Within harmonic transition-state theory on rev-vdW-DF2, the reaction Ti(cyclo[CCHCHCHCHCH])* → Ti* + cyclo[CCHCHCHCHCH]* on Si-terminated C49-TiSi2(021) (axes a < c < b) (remark: this method missed its lab check on barriers) is found to have a log10 k$_{f}$(200 °C) in s⁻¹ of -8.2, a log10 k$_{f}$(300 °C) in s⁻¹ of -4.5, a log10 k$_{f}$(400 °C) in s⁻¹ of -1.8 and a log₁₀(k_−1/s⁻¹), reverse step, per site with θ = 1 for each reacting adsorbate, T = 300 °C of 2.7.